Calculations on triclinic CrFe$_{2}$LuO$_{6}$ (P1) with r²SCAN+U yield a formation energy of -2.41 eV atom⁻¹.
With r²SCAN+rVV10, we obtain for triclinic As$_{3}$Au$_{5}$Ge$_{2}$ (P$\bar{1}$) a formation energy of -0.05 eV atom⁻¹.
With DFT-r2SCAN, we obtain for rhombohedral Fr$_{2}$HgO$_{2}$ (R$\bar{3}$m) a formation energy of -1.04 eV atom⁻¹.
With DFT-r2SCAN, we obtain for orthorhombic Hf$_{2}$MnN$_{5}$Ta (Cmcm) a formation energy of -1.33 eV atom⁻¹.
Calculations on trigonal C$_{8}$Si$_{7}$Ti (P3m1) with DFT-HSE06 yield a formation energy of -0.21 eV atom⁻¹.
With r²SCAN+rVV10, we obtain for monoclinic Mg$_{3}$Se$_{5}$Ti (C2/c) a formation energy of -1.35 eV atom⁻¹.
With r²SCAN+rVV10, we obtain for trigonal AsB$_{5}$N$_{4}$ (P$\bar{3}$m1) a formation energy of -0.80 eV atom⁻¹.
With r²SCAN+rVV10, we obtain for tetragonal Ag$_{2}$GeHgTe$_{4}$ (I$\bar{4}$2m) a formation energy of -0.08 eV atom⁻¹.
With DFT-r2SCAN, we obtain for ScAgC (I4mm) (no spin) a formation energy of -0.37 eV atom⁻¹.
Calculations on orthorhombic Cu$_{2}$FNbO$_{4}$ (Pnnm) with DFT-r2SCAN yield a formation energy of -1.83 eV atom⁻¹.
Calculations on orthorhombic FeGaO3 (Pna21) with r²SCAN+U yield a formation energy of -1.93 eV atom⁻¹.
With DFT-HSE06, we obtain for monoclinic CrLi$_{4}$Mn$_{3}$O$_{16}$P$_{4}$ (Pm) a formation energy of -2.38 eV atom⁻¹.
Calculations on triclinic Pb$_{3}$S$_{8}$Sn$_{2}$Yb (P1) with r²SCAN+rVV10 yield a formation energy of -0.79 eV atom⁻¹.
With DFT-r2SCAN, we obtain for tetragonal CaGeP$_{2}$ (I$\bar{4}$2d) a formation energy of -0.64 eV atom⁻¹.
With DFT-r2SCAN, we obtain for orthorhombic WB$_{2}$ (tungsten diboride) (Pnma) a formation energy of -0.18 eV atom⁻¹.
With r²SCAN+rVV10, we obtain for tetragonal Bi$_{2}$LuV (P4/nmm) a formation energy of -0.18 eV atom⁻¹.